Relaxed structures from a DFT study of the Mo vacancy on Si-terminated C11b MoSi2(101)

They can include metastable forms and reference structures, such as a clean host or a free molecule. Learned potentials proposed many of the starting structures, and made any amorphous part.

A slab (Mo35Si84), relaxed in r2SCAN with the first 48 atoms held:
119
Lattice="9.6053 -8.4484 0 9.6053 8.4484 0 0 0 24" pbc="T T F"
Si 8.004 -6.606 6.5
Si 11.206 -6.606 6.5
Si 3.202 -2.382 6.5
Si 6.404 -2.382 6.5
Si 9.605 -2.382 6.5
Si 12.807 -2.382 6.5
Si 16.009 -2.382 6.5
Si 4.803 1.842 6.5
Si 8.004 1.842 6.5
Si 11.206 1.842 6.5
Si 14.408 1.842 6.5
Si 9.605 6.066 6.5
Si 4.803 -4.223 7.476
Si 8.004 -4.223 7.476
Si 11.206 -4.223 7.476
Si 0 0.001 7.476
Si 3.202 0.001 7.476
Si 6.404 0.001 7.476
Si 9.605 0.001 7.476
Si 12.807 0.001 7.476
Si 16.009 0.001 7.476
Si 4.803 4.225 7.476
Si 8.004 4.225 7.476
Si 11.206 4.225 7.476
Mo 9.605 -6.022 8.47
Mo 4.803 -1.797 8.47
Mo 8.004 -1.797 8.47
Mo 11.206 -1.797 8.47
Mo 14.408 -1.797 8.47
Mo 3.202 2.427 8.47
Mo 6.404 2.427 8.47
Mo 9.605 2.427 8.47
Mo 12.807 2.427 8.47
Mo 16.009 2.427 8.47
Mo 8.004 6.651 8.47
Mo 11.206 6.651 8.47
Si 6.404 -3.596 9.463
Si 9.605 -3.596 9.463
Si 12.807 -3.596 9.463
Si 1.601 0.628 9.463
Si 4.803 0.628 9.463
Si 8.004 0.628 9.463
Si 11.206 0.628 9.463
Si 14.408 0.628 9.463
Si 17.61 0.628 9.463
Si 6.404 4.853 9.463
Si 9.605 4.853 9.463
Si 12.807 4.853 9.463
Si 8 -5.427 10.44
Si 11.2 -5.428 10.445
Si 3.211 -1.197 10.438
Si 6.404 -1.202 10.444
Si 9.596 -1.197 10.438
Si 12.795 -1.177 10.434
Si 16.009 -1.174 10.427
Si 4.805 3.037 10.446
Si 8.002 3.037 10.446
Si 11.212 3.021 10.445
Si 14.412 3.022 10.44
Si 9.617 7.271 10.434
Mo 9.624 -7.227 11.419
Mo 4.807 -3.014 11.416
Mo 8 -3.014 11.417
Mo 11.203 -3 11.411
Mo 14.386 -2.97 11.375
Mo 6.404 1.224 11.431
Mo 12.789 1.222 11.419
Mo 16.009 1.214 11.414
Mo 11.21 5.448 11.411
Mo 8.026 5.478 11.375
Mo 3.244 1.252 11.46
Mo 9.563 1.252 11.46
Si 6.404 3.707 12.297
Si 6.404 -4.82 12.444
Si 9.612 -4.823 12.438
Si 12.791 -4.769 12.397
Si 1.629 -0.576 12.427
Si 4.816 -0.606 12.442
Si 7.992 -0.606 12.442
Si 11.177 -0.576 12.427
Si 12.801 3.626 12.438
Si 9.622 3.679 12.397
Si 14.407 -0.607 12.464
Si 17.61 -0.607 12.464
Si 16.009 -2.57 13.337
Si 8.013 -6.653 13.41
Si 3.208 -2.406 13.428
Si 6.404 -2.432 13.445
Si 9.6 -2.406 13.429
Si 12.796 -2.377 13.355
Si 14.399 1.795 13.41
Si 9.616 6.071 13.355
Si 11.278 -6.63 13.482
Si 4.81 1.759 13.522
Si 7.998 1.759 13.523
Si 11.134 1.818 13.482
Mo 9.628 -8.413 14.349
Mo 4.793 -4.216 14.336
Mo 8.014 -4.216 14.336
Mo 11.244 -4.155 14.324
Mo 3.219 -0.052 14.329
Mo 9.588 -0.052 14.329
Mo 6.404 -0.032 14.335
Mo 12.784 0.036 14.348
Mo 16.009 0.006 14.322
Mo 11.169 4.293 14.323
Mo 6.404 3.516 14.712
Si 13.552 -4.684 14.915
Si 8.861 3.765 14.915
Si 9.612 -5.953 15.207
Si 12.8 2.495 15.207
Si 16.009 2.461 15.223
Si 4.827 -1.776 15.283
Si 7.981 -1.776 15.283
Si 11.205 -1.79 15.251
Si 11.208 6.659 15.25
Si 16.009 -2.613 15.773
Si 14.292 -1.009 15.87
Si 17.724 -1.009 15.871

A slab (Mo35Si84), relaxed in r2SCAN with the first 48 atoms held:
119
Lattice="9.6053 -8.4484 0 9.6053 8.4484 0 0 0 24" pbc="T T F"
Si 8.004 -6.606 6.5
Si 11.206 -6.606 6.5
Si 3.202 -2.382 6.5
Si 6.404 -2.382 6.5
Si 9.605 -2.382 6.5
Si 12.807 -2.382 6.5
Si 16.009 -2.382 6.5
Si 4.803 1.842 6.5
Si 8.004 1.842 6.5
Si 11.206 1.842 6.5
Si 14.408 1.842 6.5
Si 9.605 6.066 6.5
Si 4.803 -4.223 7.476
Si 8.004 -4.223 7.476
Si 11.206 -4.223 7.476
Si 0 0.001 7.476
Si 3.202 0.001 7.476
Si 6.404 0.001 7.476
Si 9.605 0.001 7.476
Si 12.807 0.001 7.476
Si 16.009 0.001 7.476
Si 4.803 4.225 7.476
Si 8.004 4.225 7.476
Si 11.206 4.225 7.476
Mo 9.605 -6.022 8.47
Mo 4.803 -1.797 8.47
Mo 8.004 -1.797 8.47
Mo 11.206 -1.797 8.47
Mo 14.408 -1.797 8.47
Mo 3.202 2.427 8.47
Mo 6.404 2.427 8.47
Mo 9.605 2.427 8.47
Mo 12.807 2.427 8.47
Mo 16.009 2.427 8.47
Mo 8.004 6.651 8.47
Mo 11.206 6.651 8.47
Si 6.404 -3.596 9.463
Si 9.605 -3.596 9.463
Si 12.807 -3.596 9.463
Si 1.601 0.628 9.463
Si 4.803 0.628 9.463
Si 8.004 0.628 9.463
Si 11.206 0.628 9.463
Si 14.408 0.628 9.463
Si 17.61 0.628 9.463
Si 6.404 4.853 9.463
Si 9.605 4.853 9.463
Si 12.807 4.853 9.463
Si 8.007 -5.419 10.434
Si 11.207 -5.419 10.438
Si 3.201 -1.192 10.442
Si 6.402 -1.192 10.439
Si 9.61 -1.197 10.435
Si 12.802 -1.198 10.434
Si 15.999 -1.183 10.426
Si 8.005 3.041 10.439
Si 11.208 3.027 10.437
Si 14.408 3.033 10.432
Si 9.613 7.264 10.435
Si 4.805 3.03 10.451
Mo 9.607 -7.225 11.417
Mo 4.806 -2.996 11.411
Mo 8.004 -3.006 11.412
Mo 11.203 -3.001 11.413
Mo 14.407 -2.998 11.421
Mo 3.213 1.224 11.429
Mo 9.595 1.232 11.424
Mo 12.801 1.219 11.412
Mo 16.006 1.227 11.403
Mo 8.003 5.465 11.395
Mo 11.203 5.451 11.413
Mo 6.433 1.256 11.456
Si 6.402 -4.8 12.429
Si 9.611 -4.807 12.436
Si 12.809 -4.816 12.441
Si 4.809 -0.569 12.448
Si 8.007 -0.604 12.43
Si 11.201 -0.584 12.438
Si 14.39 -0.576 12.426
Si 17.609 -0.565 12.424
Si 12.798 3.639 12.422
Si 6.384 3.691 12.438
Si 9.591 3.669 12.402
Si 1.592 -0.583 12.455
Si 8.004 -6.628 13.415
Si 11.198 -6.645 13.433
Si 3.197 -2.387 13.414
Si 6.406 -2.397 13.428
Si 9.603 -2.403 13.424
Si 12.818 -2.412 13.431
Si 16.066 -2.374 13.372
Si 8.032 1.748 13.419
Si 14.393 1.832 13.396
Si 9.565 6.034 13.402
Si 4.862 1.842 13.499
Si 11.173 1.828 13.453
Mo 4.795 -4.173 14.311
Mo 8.005 -4.182 14.323
Mo 11.202 -4.187 14.327
Mo 3.205 0.048 14.342
Mo 6.411 -0.026 14.315
Mo 9.602 -0.019 14.316
Mo 12.791 0.059 14.329
Mo 15.982 0.077 14.297
Mo 11.23 4.292 14.295
Mo 14.421 -4.117 14.357
Mo 19.175 0.005 14.35
Si 8.991 3.413 14.839
Si 9.59 -5.957 15.236
Si 4.785 -1.735 15.225
Si 11.204 -1.738 15.22
Si 14.408 -1.686 15.212
Si 3.171 2.494 15.209
Si 12.863 2.485 15.209
Si 15.991 2.515 15.22
Si 11.192 6.683 15.232
Si 8.013 -1.76 15.267
Si 7.051 4.684 15.403
Si 7.874 6.923 15.426

A slab (Mo35Si84), relaxed in r2SCAN with the first 48 atoms held:
119
Lattice="9.6053 -8.4484 0 9.6053 8.4484 0 0 0 24" pbc="T T F"
Si 8.004 -6.606 6.5
Si 11.206 -6.606 6.5
Si 3.202 -2.382 6.5
Si 6.404 -2.382 6.5
Si 9.605 -2.382 6.5
Si 12.807 -2.382 6.5
Si 16.009 -2.382 6.5
Si 4.803 1.842 6.5
Si 8.004 1.842 6.5
Si 11.206 1.842 6.5
Si 14.408 1.842 6.5
Si 9.605 6.066 6.5
Si 4.803 -4.223 7.476
Si 8.004 -4.223 7.476
Si 11.206 -4.223 7.476
Si 0 0.001 7.476
Si 3.202 0.001 7.476
Si 6.404 0.001 7.476
Si 9.605 0.001 7.476
Si 12.807 0.001 7.476
Si 16.009 0.001 7.476
Si 4.803 4.225 7.476
Si 8.004 4.225 7.476
Si 11.206 4.225 7.476
Mo 9.605 -6.022 8.47
Mo 4.803 -1.797 8.47
Mo 8.004 -1.797 8.47
Mo 11.206 -1.797 8.47
Mo 14.408 -1.797 8.47
Mo 3.202 2.427 8.47
Mo 6.404 2.427 8.47
Mo 9.605 2.427 8.47
Mo 12.807 2.427 8.47
Mo 16.009 2.427 8.47
Mo 8.004 6.651 8.47
Mo 11.206 6.651 8.47
Si 6.404 -3.596 9.463
Si 9.605 -3.596 9.463
Si 12.807 -3.596 9.463
Si 1.601 0.628 9.463
Si 4.803 0.628 9.463
Si 8.004 0.628 9.463
Si 11.206 0.628 9.463
Si 14.408 0.628 9.463
Si 17.61 0.628 9.463
Si 6.404 4.853 9.463
Si 9.605 4.853 9.463
Si 12.807 4.853 9.463
Si 8.005 -5.419 10.441
Si 3.21 -1.2 10.439
Si 6.395 -1.201 10.439
Si 9.61 -1.199 10.437
Si 12.801 -1.176 10.422
Si 16.015 -1.176 10.422
Si 4.803 3.043 10.433
Si 11.205 3.03 10.441
Si 14.408 3.025 10.441
Si 9.601 7.249 10.437
Si 11.23 -5.416 10.458
Si 7.98 3.032 10.458
Mo 9.62 -7.216 11.425
Mo 4.803 -3.008 11.417
Mo 8.001 -3.001 11.422
Mo 11.202 -2.997 11.415
Mo 14.408 -2.983 11.378
Mo 3.221 1.232 11.44
Mo 6.385 1.232 11.44
Mo 9.591 1.233 11.425
Mo 12.801 1.224 11.415
Mo 16.015 1.224 11.415
Mo 11.21 5.448 11.422
Mo 8.008 5.451 11.415
Si 1.59 -0.574 12.392
Si 4.803 -0.582 12.444
Si 8.015 -0.573 12.392
Si 11.188 -0.56 12.443
Si 17.628 -0.56 12.443
Si 6.41 -4.817 12.45
Si 9.623 -4.806 12.453
Si 12.888 -4.774 12.523
Si 14.408 -0.557 12.462
Si 9.588 3.642 12.453
Si 12.8 3.631 12.45
Si 6.323 3.674 12.523
Si 12.816 -2.36 13.229
Si 16 -2.36 13.228
Si 8.006 -6.652 13.435
Si 3.209 -2.419 13.415
Si 6.396 -2.419 13.415
Si 9.622 -2.424 13.413
Si 11.205 1.796 13.435
Si 14.408 1.784 13.445
Si 4.803 1.857 13.42
Si 9.589 6.024 13.413
Si 11.287 -6.576 13.453
Si 7.924 1.873 13.453
Mo 9.677 -8.375 14.326
Mo 4.803 -4.197 14.331
Mo 8.014 -4.194 14.336
Mo 3.18 -0.006 14.343
Mo 6.426 -0.007 14.343
Mo 12.78 -0.01 14.336
Mo 16.037 -0.01 14.336
Mo 9.534 0.073 14.326
Mo 11.197 4.255 14.336
Mo 11.255 -4.084 14.383
Mo 7.956 4.364 14.382
Si 9.618 -5.939 15.187
Si 7.997 -1.761 15.245
Si 9.592 2.509 15.187
Si 12.81 2.466 15.232
Si 16.006 2.465 15.232
Si 11.214 6.687 15.245
Si 4.803 -1.771 15.264
Si 10.946 -1.606 15.356
Si 8.266 6.842 15.356
Si 15.708 -2.437 15.55
Si 13.109 -2.437 15.55
Si 4.803 1.124 15.782

A slab (Mo35Si84), relaxed in r2SCAN with the first 48 atoms held:
119
Lattice="9.6053 -8.4484 0 9.6053 8.4484 0 0 0 24" pbc="T T F"
Si 8.004 -6.606 6.5
Si 11.206 -6.606 6.5
Si 3.202 -2.382 6.5
Si 6.404 -2.382 6.5
Si 9.605 -2.382 6.5
Si 12.807 -2.382 6.5
Si 16.009 -2.382 6.5
Si 4.803 1.842 6.5
Si 8.004 1.842 6.5
Si 11.206 1.842 6.5
Si 14.408 1.842 6.5
Si 9.605 6.066 6.5
Si 4.803 -4.223 7.476
Si 8.004 -4.223 7.476
Si 11.206 -4.223 7.476
Si 0 0.001 7.476
Si 3.202 0.001 7.476
Si 6.404 0.001 7.476
Si 9.605 0.001 7.476
Si 12.807 0.001 7.476
Si 16.009 0.001 7.476
Si 4.803 4.225 7.476
Si 8.004 4.225 7.476
Si 11.206 4.225 7.476
Mo 9.605 -6.022 8.47
Mo 4.803 -1.797 8.47
Mo 8.004 -1.797 8.47
Mo 11.206 -1.797 8.47
Mo 14.408 -1.797 8.47
Mo 3.202 2.427 8.47
Mo 6.404 2.427 8.47
Mo 9.605 2.427 8.47
Mo 12.807 2.427 8.47
Mo 16.009 2.427 8.47
Mo 8.004 6.651 8.47
Mo 11.206 6.651 8.47
Si 6.404 -3.596 9.463
Si 9.605 -3.596 9.463
Si 12.807 -3.596 9.463
Si 1.601 0.628 9.463
Si 4.803 0.628 9.463
Si 8.004 0.628 9.463
Si 11.206 0.628 9.463
Si 14.408 0.628 9.463
Si 17.61 0.628 9.463
Si 6.404 4.853 9.463
Si 9.605 4.853 9.463
Si 12.807 4.853 9.463
Si 8.002 -5.401 10.426
Si 11.211 -5.407 10.438
Si 3.196 -1.189 10.447
Si 6.404 -1.194 10.44
Si 9.607 -1.197 10.44
Si 12.809 -1.194 10.443
Si 16.016 -1.19 10.449
Si 4.803 3.033 10.438
Si 8 3.024 10.432
Si 11.209 3.023 10.431
Si 14.407 3.029 10.436
Si 9.604 7.263 10.425
Mo 9.611 -7.225 11.415
Mo 4.796 -2.996 11.414
Mo 8.002 -3.001 11.42
Mo 11.207 -3.001 11.42
Mo 14.422 -2.991 11.428
Mo 3.203 1.233 11.416
Mo 6.408 1.224 11.419
Mo 9.603 1.219 11.419
Mo 12.804 1.225 11.418
Mo 16.005 1.23 11.427
Mo 8.006 5.46 11.417
Mo 11.196 5.459 11.412
Si 6.388 -4.777 12.441
Si 12.818 -4.79 12.448
Si 4.778 -0.577 12.448
Si 8 -0.585 12.446
Si 6.408 3.65 12.434
Si 9.606 3.61 12.421
Si 12.8 3.651 12.428
Si 9.619 -4.794 12.482
Si 11.218 -0.586 12.452
Si 14.431 -0.578 12.462
Si 1.57 -0.525 12.47
Si 17.643 -0.541 12.47
Si 8.015 -6.57 13.237
Si 9.611 5.946 13.305
Si 11.216 -6.585 13.363
Si 3.138 -2.378 13.449
Si 6.4 -2.405 13.427
Si 9.597 -2.414 13.432
Si 12.806 -2.413 13.443
Si 4.811 1.83 13.414
Si 8.002 1.812 13.434
Si 11.198 1.808 13.42
Si 14.405 1.822 13.396
Si 16.06 -2.377 13.477
Mo 7.968 -4.225 14.339
Mo 14.453 -4.16 14.334
Mo 4.75 -4.138 14.319
Mo 11.237 -4.147 14.326
Mo 6.392 0.041 14.33
Mo 9.598 0.038 14.34
Mo 12.828 0.049 14.331
Mo 3.162 0.081 14.338
Mo 8.028 4.269 14.304
Mo 11.177 4.269 14.306
Mo 16.101 0.119 14.399
Si 8.376 6.906 15.118
Si 10.885 6.95 15.105
Si 4.783 -1.714 15.222
Si 7.999 -1.742 15.233
Si 11.187 -1.737 15.243
Si 14.423 -1.693 15.224
Si 3.282 2.498 15.213
Si 6.42 2.505 15.238
Si 9.609 2.489 15.247
Si 12.771 2.502 15.241
Si 15.643 2.591 15.389
Si 8.22 -6.537 15.575

A slab (Mo35Si84), relaxed in r2SCAN with the first 48 atoms held:
119
Lattice="9.6053 -8.4484 0 9.6053 8.4484 0 0 0 24" pbc="T T F"
Si 8.004 -6.606 6.5
Si 11.206 -6.606 6.5
Si 3.202 -2.382 6.5
Si 6.404 -2.382 6.5
Si 9.605 -2.382 6.5
Si 12.807 -2.382 6.5
Si 16.009 -2.382 6.5
Si 4.803 1.842 6.5
Si 8.004 1.842 6.5
Si 11.206 1.842 6.5
Si 14.408 1.842 6.5
Si 9.605 6.066 6.5
Si 4.803 -4.223 7.476
Si 8.004 -4.223 7.476
Si 11.206 -4.223 7.476
Si 0 0.001 7.476
Si 3.202 0.001 7.476
Si 6.404 0.001 7.476
Si 9.605 0.001 7.476
Si 12.807 0.001 7.476
Si 16.009 0.001 7.476
Si 4.803 4.225 7.476
Si 8.004 4.225 7.476
Si 11.206 4.225 7.476
Mo 9.605 -6.022 8.47
Mo 4.803 -1.797 8.47
Mo 8.004 -1.797 8.47
Mo 11.206 -1.797 8.47
Mo 14.408 -1.797 8.47
Mo 3.202 2.427 8.47
Mo 6.404 2.427 8.47
Mo 9.605 2.427 8.47
Mo 12.807 2.427 8.47
Mo 16.009 2.427 8.47
Mo 8.004 6.651 8.47
Mo 11.206 6.651 8.47
Si 6.404 -3.596 9.463
Si 9.605 -3.596 9.463
Si 12.807 -3.596 9.463
Si 1.601 0.628 9.463
Si 4.803 0.628 9.463
Si 8.004 0.628 9.463
Si 11.206 0.628 9.463
Si 14.408 0.628 9.463
Si 17.61 0.628 9.463
Si 6.404 4.853 9.463
Si 9.605 4.853 9.463
Si 12.807 4.853 9.463
Si 7.999 -5.421 10.438
Si 11.184 -5.427 10.441
Si 3.209 -1.2 10.433
Si 6.404 -1.209 10.434
Si 9.598 -1.2 10.433
Si 12.797 -1.188 10.435
Si 16.009 -1.168 10.435
Si 4.716 2.997 10.374
Si 8.091 2.997 10.374
Si 11.228 3.021 10.441
Si 14.413 3.027 10.438
Si 9.615 7.261 10.435
Mo 9.618 -7.225 11.423
Mo 4.803 -3.004 11.414
Mo 8.004 -3.004 11.414
Mo 11.216 -2.997 11.421
Mo 6.404 1.215 11.405
Mo 12.795 1.223 11.423
Mo 16.009 1.221 11.418
Mo 3.228 1.251 11.449
Mo 9.579 1.251 11.449
Mo 11.197 5.452 11.421
Mo 14.41 -2.999 11.488
Mo 8.002 5.45 11.488
Si 6.403 3.613 11.908
Si 6.404 -4.798 12.446
Si 9.61 -4.805 12.441
Si 12.743 -4.795 12.399
Si 1.642 -0.561 12.434
Si 4.816 -0.596 12.441
Si 7.991 -0.597 12.441
Si 11.165 -0.561 12.434
Si 12.803 3.643 12.441
Si 9.669 3.654 12.399
Si 14.365 -0.54 12.479
Si 17.653 -0.54 12.479
Si 16.009 -2.189 13.309
Si 8.024 -6.606 13.421
Si 3.21 -2.386 13.436
Si 6.404 -2.405 13.436
Si 9.598 -2.386 13.436
Si 12.743 -2.327 13.396
Si 14.388 1.843 13.421
Si 9.669 6.121 13.396
Si 11.277 -6.618 13.499
Si 4.809 1.794 13.481
Si 7.999 1.795 13.481
Si 11.136 1.831 13.497
Mo 6.403 3.952 14.188
Mo 4.788 -4.184 14.332
Mo 8.02 -4.184 14.332
Mo 11.236 -4.135 14.334
Mo 3.235 -0.025 14.321
Mo 6.404 -0.007 14.337
Mo 9.573 -0.025 14.321
Mo 16.009 0.095 14.328
Mo 11.176 4.314 14.334
Mo 9.648 -8.379 14.364
Mo 12.764 0.07 14.364
Si 13.599 -4.548 14.823
Si 8.813 3.901 14.823
Si 9.611 -5.912 15.23
Si 12.802 2.536 15.229
Si 16.009 2.535 15.244
Si 4.834 -1.758 15.294
Si 7.974 -1.758 15.294
Si 11.17 -1.756 15.289
Si 11.242 6.693 15.289
Si 16.009 -2.45 15.775
Si 14.299 -0.89 15.899
Si 17.718 -0.89 15.899

A slab (Mo35Si84), relaxed in r2SCAN with the first 48 atoms held:
119
Lattice="9.6053 -8.4484 0 9.6053 8.4484 0 0 0 24" pbc="T T F"
Si 8.004 -6.606 6.5
Si 11.206 -6.606 6.5
Si 3.202 -2.382 6.5
Si 6.404 -2.382 6.5
Si 9.605 -2.382 6.5
Si 12.807 -2.382 6.5
Si 16.009 -2.382 6.5
Si 4.803 1.842 6.5
Si 8.004 1.842 6.5
Si 11.206 1.842 6.5
Si 14.408 1.842 6.5
Si 9.605 6.066 6.5
Si 4.803 -4.223 7.476
Si 8.004 -4.223 7.476
Si 11.206 -4.223 7.476
Si 0 0.001 7.476
Si 3.202 0.001 7.476
Si 6.404 0.001 7.476
Si 9.605 0.001 7.476
Si 12.807 0.001 7.476
Si 16.009 0.001 7.476
Si 4.803 4.225 7.476
Si 8.004 4.225 7.476
Si 11.206 4.225 7.476
Mo 9.605 -6.022 8.47
Mo 4.803 -1.797 8.47
Mo 8.004 -1.797 8.47
Mo 11.206 -1.797 8.47
Mo 14.408 -1.797 8.47
Mo 3.202 2.427 8.47
Mo 6.404 2.427 8.47
Mo 9.605 2.427 8.47
Mo 12.807 2.427 8.47
Mo 16.009 2.427 8.47
Mo 8.004 6.651 8.47
Mo 11.206 6.651 8.47
Si 6.404 -3.596 9.463
Si 9.605 -3.596 9.463
Si 12.807 -3.596 9.463
Si 1.601 0.628 9.463
Si 4.803 0.628 9.463
Si 8.004 0.628 9.463
Si 11.206 0.628 9.463
Si 14.408 0.628 9.463
Si 17.61 0.628 9.463
Si 6.404 4.853 9.463
Si 9.605 4.853 9.463
Si 12.807 4.853 9.463
Si 8.002 -5.42 10.435
Si 11.206 -5.418 10.431
Si 3.194 -1.193 10.446
Si 6.397 -1.197 10.426
Si 9.612 -1.197 10.431
Si 12.81 -1.195 10.439
Si 16.004 -1.192 10.439
Si 4.806 3.029 10.445
Si 8.005 3.039 10.436
Si 11.204 3.03 10.447
Si 14.407 3.03 10.439
Si 9.615 7.261 10.444
Mo 9.604 -7.223 11.42
Mo 4.801 -2.994 11.422
Mo 8.003 -3.003 11.413
Mo 11.2 -2.997 11.412
Mo 14.411 -3 11.411
Mo 3.203 1.222 11.424
Mo 6.411 1.229 11.408
Mo 9.602 1.229 11.412
Mo 12.809 1.221 11.416
Mo 16.008 1.227 11.411
Mo 8.012 5.452 11.438
Mo 11.204 5.46 11.408
Si 6.394 -4.798 12.433
Si 9.597 -4.788 12.424
Si 12.831 -4.794 12.427
Si 4.807 -0.577 12.427
Si 8.002 -0.61 12.419
Si 11.209 -0.569 12.437
Si 14.426 -0.592 12.448
Si 17.603 -0.571 12.433
Si 12.787 3.648 12.435
Si 6.403 3.675 12.443
Si 9.61 3.682 12.445
Si 1.594 -0.591 12.493
Si 8.003 1.724 13.311
Si 8.013 -6.621 13.422
Si 11.215 -6.583 13.359
Si 3.157 -2.383 13.437
Si 6.398 -2.4 13.422
Si 9.601 -2.392 13.42
Si 12.814 -2.384 13.411
Si 14.393 1.819 13.409
Si 9.584 6.019 13.443
Si 16.112 -2.462 13.48
Si 4.809 1.818 13.481
Si 11.178 1.849 13.471
Mo 9.617 -8.355 14.349
Mo 4.794 -4.17 14.333
Mo 7.997 -4.169 14.333
Mo 11.213 -4.162 14.307
Mo 14.405 -4.158 14.32
Mo 6.424 0.05 14.299
Mo 9.581 0.053 14.303
Mo 12.794 0.06 14.335
Mo 16.017 0.067 14.324
Mo 11.212 4.232 14.303
Mo 3.21 0.072 14.36
Si 6.755 2.812 15.045
Si 9.246 2.796 15.059
Si 9.592 -5.874 15.233
Si 4.843 -1.719 15.202
Si 8.014 -1.734 15.245
Si 11.207 -1.709 15.218
Si 14.411 -1.742 15.213
Si 12.867 2.486 15.249
Si 15.983 2.515 15.231
Si 3.21 2.582 15.254
Si 7.995 6.925 15.288
Si 1.613 0.903 16.068

A slab (Mo35Si84), relaxed in r2SCAN with the first 48 atoms held:
119
Lattice="9.6053 -8.4484 0 9.6053 8.4484 0 0 0 24" pbc="T T F"
Si 8.004 -6.606 6.5
Si 11.206 -6.606 6.5
Si 3.202 -2.382 6.5
Si 6.404 -2.382 6.5
Si 9.605 -2.382 6.5
Si 12.807 -2.382 6.5
Si 16.009 -2.382 6.5
Si 4.803 1.842 6.5
Si 8.004 1.842 6.5
Si 11.206 1.842 6.5
Si 14.408 1.842 6.5
Si 9.605 6.066 6.5
Si 4.803 -4.223 7.476
Si 8.004 -4.223 7.476
Si 11.206 -4.223 7.476
Si 0 0.001 7.476
Si 3.202 0.001 7.476
Si 6.404 0.001 7.476
Si 9.605 0.001 7.476
Si 12.807 0.001 7.476
Si 16.009 0.001 7.476
Si 4.803 4.225 7.476
Si 8.004 4.225 7.476
Si 11.206 4.225 7.476
Mo 9.605 -6.022 8.47
Mo 4.803 -1.797 8.47
Mo 8.004 -1.797 8.47
Mo 11.206 -1.797 8.47
Mo 14.408 -1.797 8.47
Mo 3.202 2.427 8.47
Mo 6.404 2.427 8.47
Mo 9.605 2.427 8.47
Mo 12.807 2.427 8.47
Mo 16.009 2.427 8.47
Mo 8.004 6.651 8.47
Mo 11.206 6.651 8.47
Si 6.404 -3.596 9.463
Si 9.605 -3.596 9.463
Si 12.807 -3.596 9.463
Si 1.601 0.628 9.463
Si 4.803 0.628 9.463
Si 8.004 0.628 9.463
Si 11.206 0.628 9.463
Si 14.408 0.628 9.463
Si 17.61 0.628 9.463
Si 6.404 4.853 9.463
Si 9.605 4.853 9.463
Si 12.807 4.853 9.463
Si 8.006 -5.421 10.44
Si 11.208 -5.418 10.443
Si 3.202 -1.192 10.437
Si 6.399 -1.201 10.432
Si 9.608 -1.201 10.431
Si 12.806 -1.195 10.436
Si 16.007 -1.177 10.426
Si 4.81 3.034 10.449
Si 8.004 3.039 10.425
Si 11.2 3.035 10.447
Si 14.409 3.03 10.44
Si 9.61 7.266 10.438
Mo 9.606 -7.226 11.42
Mo 4.807 -3 11.419
Mo 8.002 -3.006 11.419
Mo 11.203 -2.999 11.418
Mo 14.404 -2.995 11.427
Mo 3.215 1.234 11.428
Mo 6.405 1.236 11.418
Mo 9.595 1.234 11.412
Mo 12.8 1.228 11.414
Mo 16.007 1.223 11.42
Mo 8.011 5.448 11.415
Mo 11.208 5.457 11.416
Si 6.399 -4.809 12.446
Si 1.611 -0.565 12.448
Si 4.807 -0.575 12.434
Si 8.005 -0.614 12.421
Si 11.199 -0.574 12.428
Si 14.392 -0.553 12.441
Si 12.782 3.647 12.448
Si 9.617 -4.81 12.452
Si 12.83 -4.802 12.462
Si 17.623 -0.57 12.482
Si 6.437 3.684 12.47
Si 9.575 3.699 12.47
Si 16.02 -2.345 13.237
Si 8.009 1.722 13.305
Si 7.996 -6.638 13.432
Si 11.205 -6.637 13.443
Si 3.211 -2.394 13.414
Si 6.401 -2.413 13.434
Si 9.597 -2.417 13.42
Si 12.804 -2.402 13.397
Si 11.142 1.847 13.45
Si 14.405 1.819 13.427
Si 9.616 6.088 13.362
Si 4.854 1.847 13.477
Mo 9.636 -8.372 14.326
Mo 4.791 -4.183 14.33
Mo 7.997 -4.186 14.34
Mo 11.227 -4.175 14.332
Mo 6.427 0.045 14.305
Mo 9.575 0.045 14.306
Mo 15.973 -0.001 14.339
Mo 3.247 0.064 14.334
Mo 12.754 0.086 14.318
Mo 11.166 4.306 14.338
Mo 14.499 -4.106 14.399
Si 6.774 2.682 15.118
Si 9.283 2.728 15.103
Si 9.587 -5.962 15.243
Si 4.819 -1.72 15.238
Si 8.009 -1.736 15.246
Si 11.169 -1.722 15.241
Si 3.216 2.531 15.224
Si 12.789 2.51 15.223
Si 16.002 2.482 15.233
Si 11.288 6.722 15.213
Si 14.042 -1.632 15.389
Si 16.223 -2.315 15.576
